GeF2 (germanium difluoride) (space group Fm-3m, no. 225) by rev-vdW-DF2 -> energy relative to the P212121 phase 153.7 meV per atom